DFT results

Ca2Mg2AsSe2Cl (space group Imm2) by r2SCAN → volume 23.6 Å³ per atom